Formula  Symmetry  Case  Functional  Remark  Result
monoclinic hafnium oxide  P21/c, monoclinic  N–Nb complex (N_O–Nb_Hf), charge -1, spin 1/2, on the O site with 4 Hf at a mean 2.20 Å, about C1 symmetry, nucleus: Hf with 6 O at 2.06 to 2.25 Å and 1 N at 2.12 Å, 3.34 Å from the atom with the most spin, mean of 2 alike  r²SCAN on HSE06 geometries  -  ∫(ρ↑ − ρ↓) dV over the atom's Voronoi cell 0.009 electrons
fully NH-covered TiN(111), with NH on the N sites that continue the bulk lattice  -  Si atom (in SiH2; bonded to 2 H, and to 2 N of the surface) of reacted SiH2I2 (split into SiH2 (on N) and 2 × I (with no bond to the surface)), 1.08 nm⁻² coverage  RPBE ΔSCF on r²SCAN+rVV10 geometries  its lab check passed, but had no case like this; an idealized termination; other products may be lower  Si 2p3/2 binding energy (referenced to the Fermi level, calibrated to one measured line) 100.81 eV
perovskite cell of 8 BaTiO3 units with co-substitution of 4 Ba by La and 4 Ti by Sc  -  quasi-random site occupation (one cell), zero-stress geometry  HSE06 on r²SCAN+rVV10 geometries  not checked against measurements  energy with respect to 0.5 BaTiO3 + 0.5 LaScO3 in their perovskite phases 61.9 meV per formula unit
amorphous In-Zn oxide (In:Zn = 1:2)  -  defect-free  HSE06 on r²SCAN geometries  such values missed their lab check; a learned potential made the glass  maximum mean magnitude of the ⁶⁷Zn nuclear quadrupole coupling constant C_Q over 7 quenched samples 22.6 MHz; 1σ scatter of the mean quadrupole coupling constant magnitude C_Q of ⁶⁷Zn over 7 quenched samples 1.0 MHz
clean α-Al2O3(0001) surface  -  reaction BCl3 → BCl2* + Cl* (dissociative adsorption), A = 1.37 nm² per surface cell  r²SCAN+rVV10  -  R(B-O) in the transition-state geometry, new bond 1.36 Å; R(Cl-Al) in the transition-state geometry, new bond 2.19 Å; TS bond length of the B–Cl bond that is cleaved 2.45 Å; lower bound on ν‡ (imaginary mode, absolute value) 123 cm⁻¹
amorphous In-Ga-Zn-O (In:Ga:Zn = 3:2:1)  -  O atom (bonded to 3 In and 1 Zn; 3.00 Å from the defect) at an O vacancy holding one H (charge -1; as H on metal; the missing O was bonded to 2 In, 1 Ga and 1 Zn; nearest metals Ga at 1.6 Å, In at 2.1 Å, In at 2.2 Å, Zn at 2.9 Å and Zn at 3.0 Å)  r2SCAN  such values missed their lab check; a learned potential made the glass; it may ionize in a larger cell; metals trap two of the electrons, and in HSE06 such forms are almost never as stable as charge +1; the sign means little, as η is near 1  NQCC C_Q for ¹⁷O 2.64 MHz; η (EFG) 0.90
amorphous In-Ga-Zn-O (In:Ga:Zn = 2:1:2)  -  O atom (bonded to 3 In and 1 Zn; 3.78 Å from the defect) at an O vacancy holding one H (charge -1; as H on metal; the missing O was bonded to 3 In and 1 Zn; nearest metals In at 1.8 Å, In at 2.2 Å, Zn at 2.2 Å, In at 2.3 Å and Zn at 3.7 Å)  LAK on r²SCAN geometries  such values missed their lab check; a learned potential made the glass; it may ionize in a larger cell; metals trap two of the electrons, and in HSE06 such forms are almost never as stable as charge +1  NQCC C_Q for ¹⁷O 1.74 MHz
α-cristobalite SiO2(101) slab with single (Q3) silanols at a coverage of 4.9 nm⁻²  -  O atom (in C4H12NOSi; bonded to H and Si; accepting an H bond from O, donating an H bond to O) of the adsorbed product of the step O-SiH2(NHtBu)* + OH → O-SiH(NHtBu)(OH)* + H (earlier: SiH2(NHtBu)2 binds at O-H and loses NHtBu as tBuNH2), 0.61 nm⁻² coverage  r²SCAN ΔSCF on r²SCAN+rVV10 geometries  its lab check passed, but had no case like this; the product may have lower forms  O 1s core ionization energy (relative to the vacuum level of the surface with no adsorbate, calibrated using one experimental peak) 538.02 eV; O 1s core-level shift with respect to the substrate line 0.05 eV; initial-state component of the O 1s binding energy shift with respect to the substrate line -0.21 eV; O 1s core-level shift from the substrate line (final-state part only) 0.26 eV
HZO (HfZrO4)  Pc, monoclinic  W–vacancy complex (W_Hf–v_O), polar orthorhombic phase, Hf and Zr in alternate (001) planes, charge -1, spin 1/2, on the O site with 1 Hf and 2 Zr at a mean 2.11 Å, about C1 symmetry, nucleus: O with 2 Zr at 2.02 to 2.19 Å and 1 Hf at 2.11 Å, 3.56 Å from the atom with the most spin  HSE06  this charge is never the stable one; the ground state is unsure  principal component of A(¹⁷O) with the smallest absolute value -2.73 MHz; ¹⁷O principal hyperfine coupling constant (middle by magnitude) -2.74 MHz; ¹⁷O HFC principal value Aii (greatest in magnitude) -7.46 MHz; core contribution to the ¹⁷O Fermi contact term 1.14 MHz
zinc-blende GaAs  F-43m  O on As's site next to Si on Ga's site, charge 0, Cs symmetry, local vibrational mode: the 3rd highest of 4  r2SCAN  -  harmonic wavenumber 370 cm⁻¹; harmonic frequency calculated in the 64-atom host supercell with one k-point 370 cm⁻¹; ω_harm (defect ²⁸Si → ³⁰Si) 363 cm⁻¹; harmonic vibrational frequency with ¹⁸O substituted for ¹⁶O at the defect O atom 364 cm⁻¹
4H-SiC  P63mc  Ru on Si's site, 4H polytype, hexagonal (h) Si site, charge +1, 1 unpaired electron, no free-carrier scattering, 1e20 defects/cm³  r²SCAN + T-matrix and Boltzmann transport  this method missed its lab check on dopants that give free carriers; the defect's scattering is probably a little low; leaves out scattering by the defect's spin or reorientation; rough, as its electronic state depends on the k-points; sensitive to a small gap between the defect's levels  average inverse relaxation time for phonon-defect scattering at 2 THz 0.87 ns⁻¹; average inverse relaxation time for phonon-defect scattering at 3 THz 9.6 ns⁻¹; average inverse relaxation time for phonon-defect scattering at 4 THz 270 ns⁻¹; average inverse relaxation time for phonon-defect scattering at 6 THz 160 ns⁻¹; average inverse relaxation time for phonon-defect scattering at 8 THz 75 ns⁻¹; average inverse relaxation time for phonon-defect scattering at 12 THz 88 ns⁻¹
gas-phase formation of TaBrF4 and HF from TaF5 and HBr by protonolysis  -  -  ωB97X-D3(BJ)  -  Δ‡S at 298 K and 1 bar (singlet PES, referenced to separated reactants) -140.9 J/(mol K); zero-point energy correction to the activation enthalpy from separated reactants (singlet pathway) 0.2 kJ mol⁻¹
Ge(100)-(2×1), with one H on each dimer atom  -  etch step (*Ge)2(*GeH)GeH + N2O(g) → (*Ge)2GeH-O-*GeH + N2(g) (N2O inserting O into the Ge-Ge dimer bond), 1.28 nm² cell  RPBE//r²SCAN+rVV10  not checked against measurements  binding energy of the reactant to the surface (negative if bound) 0.08 eV; overall reaction energy (isolated reactants to isolated products) -2.45 eV; relative energy of the adsorbed product state (separated reactants = 0) -2.39 eV; desorption energy of the gas-phase product -0.06 eV
zinc-blende indium phosphide  F-43m, cubic  O–Si complex (O_P–Si_In), charge 0, atom: Si with 1 O at 1.62 Å and 3 P at 2.28 to 2.37 Å, part of the defect  PBEsol ΔSCF on r²SCAN geometries  such values missed their lab check; one k-point can split like atoms by about 0.3 eV; the frozen core may make Si's shifts 10 to 20% too large  Si 2p core-level binding energy shift relative to substitutional Si on the In site in charge state +1 -0.27 eV
amorphous In-Ga-Zn-O (In:Ga:Zn = 1:3:6)  -  Ga atom (with a share of the trapped electrons; neighbours O at 1.88, 1.94, 1.98 and 2.15 Å; nearest metal In at 2.59 Å; 2.0 Å from the defect) at an O vacancy holding one H (charge -1; as H on metal; the missing O was bonded to 1 In, 1 Ga and 2 Zn; nearest metals Zn at 1.9 Å, Zn at 2.0 Å, Ga at 2.0 Å, In at 2.2 Å and Zn at 2.8 Å)  HSE06 on r²SCAN geometries  such values missed their lab check; a learned potential made the glass; it may ionize in a larger cell; metals trap two of the electrons, and in HSE06 such forms are almost never as stable as charge +1  ⁷¹Ga quadrupole coupling constant (C_Q) -11.5 MHz; η (EFG) 0.52
InSb:Ge (F-43m, N_Ge = 2.3×10²⁰ cm⁻³, 1.56% of Sb sites)  -  ordered doping with neutral centers, lattice parameters constrained to undoped r2SCAN+rVV10 values, excluding spin-orbit coupling  r2SCAN  not checked against measurements  impurity potential seen by holes 0.18 eV from EV at a crystal momentum transfer of 0.42 Å⁻¹ (rms matrix element × V_cell) 47 eV Å³
hydrogenated amorphous silicon carbonitride (SiCN:H) with 21% H (modelled as Si46N32C26H28)  -  reaction Si-N + HCl → Si-Cl + H-N of one molecule with one Si-N bond, at one 1.71 Å bond picked for a low transition state and as typical, with the attacked Si bonded to 1 H and 3 N, and the leaving N to 1 H and 2 Si at angles of 92° and 131° to the bond  r²SCAN+rVV10  this method missed its lab check on reaction energies; the glass is a bond-switching model; this glass's gap and easiest reactions may be those of defects; the attacked bond doesn't fully break  ΔG_rxn (25 °C, each gas at 1 bar) -0.59 eV; ΔG_rxn (400 °C, each gas at 1 bar) -0.02 eV; ΔG_rxn (900 °C, each gas at 1 bar) 0.72 eV
cubic boron arsenide  F-43m, cubic  diffusion of interstitial P, path: the lowest for long-range travel, charge +1  r2SCAN  a rival form or path lies close; not checked against measurements  migration volume (positive if pressure raises the barrier) -5.2 Å³; lowest slope of migration energy vs. tensile biaxial strain in the (001) plane among hop orientations 20 meV/%; strain derivative of the migration barrier for biaxial strain in the (001) plane (tensile positive), maximum over orientations 114 meV/%; lower limit over orientations of the slope of hopping barrier versus tensile strain, uniaxial loading along [110] -112 meV/%; upper limit over orientations of the slope of hopping barrier versus tensile strain, uniaxial loading along [110] 132 meV/%
substitutional Cl on the O site in amorphous Ga-Zn-O (Ga:Zn = 1:1)  -  O site, originally CN = 3 with r(O–Ga) = 1.86, 1.87 Å and r(O–Zn) = 1.93 Å  r2SCAN  a learned potential made the glass; not checked against measurements; one site in one model  Fermi level, counted upwards from the conduction band minimum, at which the ion takes two electrons and parts into a neutral O vacancy and a distant ion (charge +1) -0.13 eV
wurtzite beryllium oxide  P63mc, hexagonal  B–H complex (B_Be–H_i), ground-state configuration in each charge state  DD-r²SCAN  not checked against measurements  Ω_rel at q = 0 4.1 Å³; strain derivative of the formation energy in charge state 0 under tensile biaxial strain in the (001) plane -112 meV/%; rate of change of the formation energy with uniaxial-stress tensile strain along [100], q = 0, lowest value over orientations -66 meV/%; rate of change of the formation energy with uniaxial-stress tensile strain along [100], q = 0, highest value over orientations 6 meV/%
Al(CH3CH(CH2)CH3)(Me-amd) adsorbed on Al-terminated NiAl(100)  -  Me-amd: N,N'-dimethylacetamidinate  rev-vdW-DF2  -  minimum Al(ads)-Al(surf) bond distance 2.59 Å; d(N_ads–Al_surf), shortest 1.98 Å; d(C_ads–Al_surf), shortest 2.12 Å; d_Al–C of the adsorbed species 2.00 Å; d_max(C-C) within the adsorbate 1.54 Å; d_Al–N of the adsorbed species 2.03 Å
ZnO(0001) (wurtzite, hydroxylated, 5.6 bridging OH/nm²)  -  surface Zn atom (bonded to 3 O, and to F of the adsorbate; 1.2 Å below the adsorbate-free surface's top heavy atom) beside reacted NF3 (split into NO (with O from the slab, on O) and 3 × F (on Zn)), 0.92 nm⁻² coverage  HSE06 ΔSCF on r²SCAN+rVV10 geometries  its lab check passed, but had no case like this; the slab has an unscreened polarization field; the slab's own field lowers the top's lines by roughly 0.2 eV against the substrate's; its calibration, in a metal, may not carry over; other products may be lower  Zn 2p3/2 core ionization energy (relative to the vacuum level of the surface with no adsorbate, calibrated using one experimental peak) 1024.30 eV
PtAl2  Fm-3m  P migration by the interstitial mechanism, at rest P takes a site of Pt and pushes that atom out, under 1 bar each of PH3 and H2, as if the solution stayed dilute and no compound formed  RPBE + harmonic transition-state theory on rescaled r²SCAN geometries and vibrations  not checked against measurements; the lowest interstitial has a host atom off its site, which may take a high barrier to reach; in the undisturbed crystal it would dissolve less, bind to vacancies much more strongly and perhaps move faster; reaching this path from the most stable site may cost more; beyond the dilute limit, so only a formal value  log₁₀ of the permeability Φ (atoms m⁻¹ s⁻¹) at 400 °C 7.6; log₁₀ of the permeability Φ (atoms m⁻¹ s⁻¹) at 800 °C 13.8
α-quartz germanium dioxide  -  diffusion of interstitial As, path: the lowest for long-range travel, charge -1  HSE06  a rival form or path lies close; not checked against measurements  migration volume (positive if pressure raises the barrier) 12.1 Å³; strain derivative of the migration barrier for biaxial strain in the (001) plane (tensile positive) -57 meV/%; lower limit over orientations of the slope of hopping barrier versus tensile strain, uniaxial loading along [100] -70 meV/%; upper limit over orientations of the slope of hopping barrier versus tensile strain, uniaxial loading along [100] 3 meV/%
Si dangling bond (backed by three C) with added NH2 near the interface of nitrided SiO2 on the polar faces of 4H-SiC  -  interface 1 of nitrided SiO2 on Si-face 4H-SiC (0001), 0.7 Å into the 4H-SiC  TASK  one site in one model; one charge is only metastable; a lower structure may be missing; the passivant also bonds to other atoms; its rebonding leaves an atom further out short of a bond; its depth differs with its charge; the same calculation in HSE06 missed its lab check  ε(+2/0) − E_VBM, 4H-SiC -1.14 eV; ε(+1/0) − E_VBM, 4H-SiC -3.64 eV
dimerized Si0.5Ge0.5(100)-(2×1) with all dimer atoms singly capped by hydrogen  -  etch step (*Ge)2(*SiH)Ge• + CF4(g) → (*Ge)2(*SiH)GeF + CF3(g) (the dangling bond taking F from CF4), simulation cell of 1.22 nm²  transition-state theory on HSE06-D3(BJ)//r²SCAN+rVV10  this method missed its lab check on barriers; one random arrangement of the alloy; semilocal DFT tends to lower or remove radicals' barriers  log₁₀ of the barrier-crossing rate (s⁻¹ per free site) from the gas phase at 25 °C and 1 Torr -24.1; log₁₀ of the barrier-crossing rate (s⁻¹ per free site) from the gas phase at 250 °C and 1 Torr -12.2; log₁₀ of the barrier-crossing rate (s⁻¹ per free site) from the gas phase at 600 °C and 1 Torr -5.6; base-10 logarithm of the first-order rate constant in s⁻¹ for reaction of the adsorbed reactant at 25 °C -16.0
amorphous indium-gallium oxide (1:5 In:Ga)  -  O atom (bonded to 1 In and 2 Ga; 2.82 Å from the defect) at an O vacancy (charge +2; the missing O was bonded to 1 In and 2 Ga; nearest metals Ga at 2.5 Å, In at 2.7 Å, In at 3.4 Å, Ga at 3.6 Å and Ga at 3.7 Å)  r2SCAN  not checked against measurements; a learned potential made the glass; includes a lasting rearrangement of the glass; without the cell's charged background, about 0.2 eV higher per unit of positive charge; with the core hole its sign may differ  initial-state ΔBE(O 1s) vs. the O mean in the defect-free film -0.06 eV; initial-state O 1s core-level binding energy shift relative to the same atom in the defect-free structure -0.31 eV
silicon-rich amorphous SiN:H network in which H makes up 13% of the atoms (Si52N56H16 cell)  -  reaction Si-Si + H2 → Si-H + H-Si of one molecule with one Si-Si bond, at one 2.37 Å bond picked as typical, with the attacked Si bonded to 2 N and 2 Si, and the leaving Si to 1 H, 2 N and 1 Si at angles of 100°, 114° and 119° to the bond  r²SCAN+rVV10  the glass is a bond-switching model; other bonds change too; the highest of 2 saddles; a higher saddle may lie on the way  ZPE of the transition state minus that of the free gas and the empty glass 0.09 eV
parallel bilayer of H-WTe2 on SnS2 in AbC BcB stacking  -  site order bottom to top, uppercase = anion, coherently strained layers  rev-vdW-DF2 with spin-orbit coupling  not checked against measurements; rough, as the gap is nearly or fully closed; a negative gap means that bands overlap  theoretical band-gap energy -0.20 eV
(La, Mo)-codoped t-Hf0.5Zr0.5O2 (P42/nmc) with dopants on 12.5% and 6.25% of cation sites, respectively  -  stress-free, Hf13Zr13La4Mo2O64 SQS supercell, one configuration  PBEsol  the same calculation in r2SCAN+rVV10 missed its lab check; the tetragonal cell is distorted, and is tetragonal only on average  average clamped static dielectric constant 37.9; smallest principal value of εr^S (static) 24.8; intermediate principal low-frequency dielectric constant at constant strain, ionic plus electronic 39.4; highest principal static k value at fixed strain 49.4
CH3CH(CH2)CH3 elimination from Al(CH3CH(CH2)CH3)3* to Al(CH3CH(CH2)CH3)2* + CH3CH(CH2)CH3* on Al/Sc-terminated Al3Sc(111) with a Cl precoverage of 6.9 per nm²  -  in-plane cell area 2.03 nm²  rev-vdW-DF2  the layer rearranges into a higher form than its reference, and a lower one may exist  d(Al–C) at the transition state for the bond being cleaved 2.31 Å; magnitude of the imaginary vibrational wavenumber at the saddle point, slab kept rigid 385 cm⁻¹; total net Bader charge of the adsorbed species in the TS geometry 0.19 e; E_ZPE(TS) − E_ZPE(IS) 0.01 eV
an O vacancy with 2 N in place of 2 O beside it near the interface of amorphous Al2O3 on β-Ga2O3(-201)  -  1.1 Å into the β-Ga2O3 from interface 1  HSE06  one site in one model; this method missed its lab check  Fermi-contact term A_iso for N-14, atom of highest spin density, q = -1 23.4 MHz